Computed values

When ScCrO3 (space group R3c) (spins ferromagnetic) is calculated with DFT (r2SCAN), the theoretical band gap is 2.20 eV.